Calculated properties

GGA-PBE run on (110)-oriented TaNb₃ surface in Fm3̄m, No. 225, 9.4 Å film finished: mean density of states in a window of roughly ±0.2 eV centred on EF = 1.370 states/eV per atom